[HSE06+D3(BJ)] 2H-TaTe2 in P6_3/mmc, no. 194: enthalpy of formation = -0.4 eV per atom
[MACE-MPA-0 (machine-learned potential)] Lu1 Pt1 Si1 in I4_1md, no. 109: enthalpy of formation = -1.1 eV per atom
[PET-OMAD-S (machine-learned potential)] Al1 Ga4 N1 P4 in R3m, no. 160: enthalpy of formation = -0.4 eV per atom
[MS-PBEl] In2AgP in Cmcm: enthalpy of formation = 0.2 eV per atom
[PET-MAD-S 1.6 (machine-learned potential)] InSbTe3 in Cmm2 (remark: doubtful: it includes the strain energy of another functional's geometry): enthalpy of formation = -0.3 eV per atom
[DFT-r2SCAN] Au8AgSi2 in C2/m (remark: doubtful: it includes the strain energy of another functional's geometry): enthalpy of formation = 0.1 eV per atom
[MS-PBEl] S4 Te2 Ti3 in P-3m1, no. 164 (remark: doubtful: it includes the strain energy of another functional's geometry): enthalpy of formation = -1.1 eV per atom
[DFT-r2SCAN] In2Al4PSb5 in Cm: enthalpy of formation = -0.3 eV per atom
[DFT-PBEsol] CoNiAl2 in P21/m: enthalpy of formation = -0.4 eV per atom
[DFT (LDA)] CrP2Se6 in R3 (remark: doubtful: it includes the strain energy of another functional's geometry): enthalpy of formation = -0.1 eV per atom
[DFT-r2SCAN] Al1 Cu2 Ga1 S2 Se2 in C2, no. 5: enthalpy of formation = -0.8 eV per atom
[MACE-MPA-0 (machine-learned potential)] La2ScO2 in I4/mmm (remark: doubtful: it relaxed to a cell whose proportions differ from the given one's by over 8%): enthalpy of formation = -2.1 eV per atom